First-principles data

amorphous In-Ga mixed oxide with a molar In-to-Ga ratio of 1:1, In atom (bonded to 4 O; 3.37 Å from the defect) at interstitial H (charge -1; as H on metal; nearest metals In at 1.8 Å, Ga at 2.3 Å, Ga at 2.9 Å, In at 3.0 Å and Ga at 3.2 Å) / HSE06 on r2SCAN geometries (remark: such values missed their lab check, which had only other elements; a learned potential made the glass; usually not the lowest form at this charge) / quadrupole coupling C_Q of ¹¹⁵In -356 MHz
glassy HfF₄, reaction Hf* + F* + Si(CH3)3(OCH3)(g) → Hf(OCH3)* + SiF(CH3)3(g) at a top Hf atom (originally bonded to 6 F), 1.39 nm² surface cell / HSE06-D3(BJ)//r2SCAN+rVV10 (remark: not checked against measurements; one site of one small amorphous model) / reaction energy of the ligand's uptake -0.54 eV